Calculated properties

Within TM, the ScAu3(001) surface (Pmmn) (t_film = 10.0 Å) is found to have a near-Fermi-level density of states (DOS, window half-width ≈ 0.2 eV) of 0.467 states/eV per atom.

Within PBEsol, Co2GaGe2 (P-3m1) is found to have a single-crystal elastic constant C33 of 341.4 GPa, a single-crystal elastic constant C44 of 60.69 GPa, a Poisson's ratio (Voigt–Reuss–Hill average) of 0.314, a longitudinal wave velocity of the polycrystalline aggregate of 5.410 km s⁻¹, a transverse acoustic velocity vT in polycrystalline form of 2.817 km s⁻¹ and a Debye characteristic temperature from elastic data of 395.5 K.